DFT results

Compound; Space group; System; Theory; Remark; Result
Ga₃InAs₄; R3m; Fe(Ga) (site 2 of 3), 1 out of 12; PBEsol; doubtful: the moment doesn't fit the electron count, so bands are partly filled on this k-mesh; "net spin magnetisation per cell 3.683 μB; maximum local spin moment 2.868 μB"
MoPt; Pmma; (100) surface, 4.5 Å film; MEAM (force field); -; surface energy 2.34 J m-2
AgCd; Pm-3m; (110) surface, 11.7 Å film; LDA; -; DOS near EF (about ±0.2 eV) 0.372 states/eV per atom
LuYLa₆O₁₂; R3̄; -; revPBE; doubtful: it includes the strain energy of another functional's geometry; mixing energy relative to La₃YO₆ and La₃LuO₆ in the R3̄ structure 4.974 meV per atom
PbAl2O4; Ama2; Ga substituting for Al, 1 in 12; PBEsol; -; substitution energy 2.85 eV
Zn₃Au₇Cu₂; P6̄2m; -; LDA; -; calculated energy band gap 0.00 eV
Al₂MgS₄; Fd3̄m; -; r2SCAN; doubtful: it includes the strain energy of another functional's geometry; formation energy -1.40 eV atom⁻¹
NiPdSi₂; P2₁/m; (001) surface, 17.8-Å-thick slab; MACE-MPA-0 (machine-learned potential); -; surface energy 1.56 J m-2
AlGa₄PAs₄; Imm2; (100) surface, 8.0-Å-thick slab; PBEsol; -; valence band maximum below the vacuum level 5.12 eV
HfLi₃Na₅O₆; R3; -; PBEsol; -; formation energy -1.96 eV atom⁻¹
MoW₂S₅Se; Cm; sheet, 1 monolayer; r2SCAN+D3(BJ); doubtful; directional harmonic mean hole mass ⟨1/mh*⟩⁻¹ 0.458 m_e
Al₅In₂AsSb₆; P1; Pb(Al) (site 4 of 5), 1 out of 10; PBE+D3(BJ); doubtful: it includes the strain energy of another functional's geometry; substitution energy 1.12 eV